DFT results

formula & case & functional & remark & result \\
\hline
Ge(100)-(2×1), with one H on each dimer atom & Ru atom (in HO3Ru; bonded to 3 O, and to 2 Ge of the surface) of reacted RuO4 (split into GeHO3Ru (with GeH from the slab, on Ge) and O (on Ge)), coverage 0.78 per nm² & PBEsol ΔSCF on r2SCAN+rVV10 geometries & not checked against measurements; other products may be lower; less sure, as electrons probably drifted into a level that the hole pulls down; less sure for a transition metal in a compound & core-level Ru 3d5/2 binding-energy shift (relative to Ru bonded to 4 O in gaseous RuO4) -8.36 eV \\
dehydrated a-SiO2 (strained, exposed Si sites, 1.4 free OH nm⁻²) & Ru atom (bonded to H and 10 C) of intact adsorbed (benzene)(1,3-cyclohexadiene)ruthenium, adsorbate coverage of 0.69 per nm² & PBEsol ΔSCF on r2SCAN+rVV10 geometries & not checked against measurements; one small patch, and a learned potential made the glass; the surface is metastable, as it has a lower form; less sure for a transition metal in a compound & core-level Ru 3d5/2 binding-energy shift (relative to Ru bonded to 10 C in gaseous Ru(C6H6)(chd)) 2.31 eV \\